| Formula | System | Method | Remark | Initial-state O 1s binding-energy shift (relative to its element's mean in the defect-free film) [eV] | Initial-state O 1s binding-energy shift (relative to the same atom without the defect) [eV] |
|---|---|---|---|---|---|
| amorphous In-Ga-Zn oxide (In:Ga:Zn = 1:3:2) | O atom (bonded to 1 In, 1 Ga and 2 Zn; 2.55 Å from the defect) at an O vacancy (charge 0; the missing O was bonded to 2 Ga and 1 Zn; nearest metals Ga at 1.5 Å, Ga at 1.5 Å, Zn at 2.0 Å, Ga at 2.9 Å and Zn at 3.5 Å) | r2SCAN meta-GGA | not checked against measurements; a learned potential made the glass; with the core hole its sign may differ | 0.11 | 0.14 |